DFT results

| formula | symmetry | method | mean Bader effective charge Q_B of Zr [e] | mean Bader effective charge Q_B of Rh [e] | mean Bader effective charge Q_B of C [e] |
|---|---|---|---|---|---|
| Zr3RhC | Cmcm | r²SCAN | 1.45 | -2.17 | -2.19 |